{"formula": "CrP2O6", "sg": "C2/c, #15", "xc": "r2SCAN+U", "remark": "elastically unstable", "elastic tensor component C46 [GPa]": -7.7}
{"formula": "MnAlF5", "sg": "Immm, #71", "xc": "r2SCAN+U", "closest Al–F contact distance [Å]": 1.78, "closest Mn–F contact distance [Å]": 2.02}
{"formula": "BiCu2O2(PO4)", "sg": "Pnma, #62", "xc": "DFT-r2SCAN", "hole eff. mass (c direction) [m_0]": 4.3, "hole mass along the b-axis [m_0]": 5.3, "hole effective mass along the a axis [m_0]": 15}
{"formula": "YGa2", "sg": "P6/mmm, #191", "xc": "DFT-r2SCAN", "interband part of Im ε(ω) at a photon energy of 3 eV": 14, "interband part of Im ε(ω) at a photon energy of 5 eV": 9.8}